Computed values

## C7H6N2O8 (space group C2)
r2SCAN+rVV10 shifted to the HSE06 gap results
direct-transition absorption onset at α = 1 × 10⁴ cm⁻¹: 3.47 eV
calculated onset energy in excess of the band gap Eg: 0.17 eV
direct-transition absorption onset at α = 10 × 10⁴ cm⁻¹: 3.47 eV
589 nm absorption coefficient due to k-conserving transitions: 0.00 per μm
photovoltaic efficiency limit of a 0.5 μm film from direct optical transitions: 1.3 %

## Zn3AuPtIrZr3 (space group P-6)
r2SCAN results
color coordinate L*: 80
a* coordinate in CIELAB color space: -3
CIE b*: 1
CIELAB chroma C*: 3